compound	space group	method	normalized volume derivative of the magnetic moment, (V/M)(dM/dV)	inverse volume compressibility [GPa]
Ti6AuSb	Pm-3, cubic	DFT-r2SCAN	19.2	126
Sr2MnPt3As4	P-4m2, tetragonal	DFT-r2SCAN	0.32	98.6
La4PdGe3	Pmm2, orthorhombic	DFT-r2SCAN	-1.16	62.7
La3Fe2Sn4	C2/m	DFT-r2SCAN	0.39	62.6
Zr2FeCo	Fm-3m, cubic	DFT-r2SCAN	2.14	133
Ti2VGa3	Immm, orthorhombic	DFT-r2SCAN	6.51	119
LaYb3S6	P2_1/m, monoclinic	r2SCAN+rVV10	-0.25	72.2
PdCuAsO	P4/nmm	DFT-r2SCAN	2.79	67.3